DFT results

Cd16Be3SnS20 (I-4)
functional: r²SCANh
net spin moment: 0.00 Bohr magnetons per atom